Computed values

SSe₃TeZn₅ (No. 8) / HSE (remark: doubtful: it includes the strain energy of another functional's geometry) / mixing energy relative to Zn₅Se₄Te and Zn₅S₄Te in the Imm2 structure 3.245 meV atom⁻¹